We ran r2SCAN+U on fingerite (Cu₁₁V₆O₂₆) and found that its highest magnetic moment on any atom is 0.66 μB, its saturation magnetization is 0.00 T and its energetic preference for ferromagnetism over the lowest-lying alternative ordering is -19 meV per magnetic atom.
When Mg₃₀ZnNiO₃₂ (P4/mmm, tetragonal) is calculated with r2SCAN+U (remark: the magnetic order is undecided), the highest magnetic moment on any atom is 1.69 μB, the saturation magnetization is 0.04 T and the energetic preference for ferromagnetism over the lowest-lying alternative ordering is 0.0 meV per magnetic atom.